First-principles data

When TaWCr₂P₄ (Amm2) is calculated with rev-vdW-DF2, the density of states within about 0.2 eV of the Fermi level is 0.446 states/eV per atom.

When Ta₂TiC₃ (Immm) (-1.5% biaxial strain in (010), no Poisson relaxation) is calculated with SevenNet-0 (machine-learned potential), the energy relative to the unstrained cell is 11.30 meV/atom and the mean in-plane stress, positive in tension is -11.60 GPa.